Calculated properties

1. NaLiCl2 in P4/mmm: DFT-PBE mean electronic relative permittivity 2.667, long-wavelength refractive index (mean over directions) 1.633, birefringence (extraordinary less ordinary index) 0.000
2. rock-salt MgSe in Fm-3m: DFT-PBE mean electronic relative permittivity 6.618, long-wavelength refractive index (mean over directions) 2.572, birefringence (extraordinary less ordinary index) 0.000; vs expt.: electronic permittivity 5.95 (rock-salt), refractive index 2.44 (rock salt, at 589 nm)
3. calcium fluoride in No. 26: PBE+D3(BJ) mean electronic relative permittivity 2.273, long-wavelength refractive index (mean over directions) 1.508; vs expt.: CaF2 (fluorite, Fm-3m): electronic permittivity 2.06 (above 10^12 Hz), refractive index 1.434 (visible light)
4. rocksalt lithium chloride, under biaxial strain of +1.6% in the (110) plane: PBE+D2 mean electronic relative permittivity 2.986, long-wavelength refractive index (mean over directions) 1.728; vs expt.: unstrained LiCl (Fm-3m): electronic permittivity 2.7 (table mostly at 300 K), refractive index 1.662 (at 589 nm, 298 K)